First-principles data

| crystal | case | functional | remark | core-level Hf 4f7/2 binding-energy shift (relative to the substrate's own line) [eV] |
|---|---|---|---|---|
| amorphous HfO2 surface with OH at an areal density of 6.7 nm⁻² | surface Hf atom (bonded to 6 O, and to C of the adsorbate; 3.2 Å below the adsorbate-free surface's top heavy atom) beside intact adsorbed 1,3-dimethylimidazol-2-ylidene, areal coverage of 0.84 per square nanometer | HSE06 ΔSCF on r2SCAN+rVV10 geometries | its lab check passed, but had no case like this; one small patch, and a learned potential made the glass; less sure for a transition metal in a compound | 0.15 |